1. 4H-silicon carbide, B–As complex (B_Si–As_Si), 4H polytype, charge 0, on the Si site with 4 C at 1.88 to 1.89 Å and the Si site with 4 C at 1.89 to 1.90 Å, atom: B with 4 C at 1.76 to 1.77 Å, part of the defect: PBEsol ΔSCF on r²SCAN geometries (remark: such values missed their lab check, which had only other elements) B 1s BE shift referenced to the boron-on-silicon defect with charge -1 0.45 eV
2. h-boron nitride, Si–N complex (Si_B–N_B), at the measured lattice, charge +1, atom: B with 3 N at 1.42 to 1.54 Å, 2.7 Å from the defect: HSE06 ΔSCF on r²SCAN geometries (remark: such values missed their lab check, which had only other elements) binding-energy shift of the B 1s photoemission peak from its position in the defect-free material 1.57 eV
3. α-quartz SiO2(10-10) bearing 7.6 vicinal Si-OH per nm², B atom (bonded to 3 Cl, and to O of the surface) of intact adsorbed BCl3, areal coverage of 0.76 per square nanometer: PBEsol ΔSCF on r²SCAN+rVV10 geometries (remark: not checked against measurements) boron 1s core-electron binding energy shift (ΔCEBE) from B bonded to 3 Cl in gaseous BCl3 -0.99 eV